Simulation summary

[r²SCAN] Lu7AgGe4O20 (P1): formation energy per atom = -2.80 eV atom⁻¹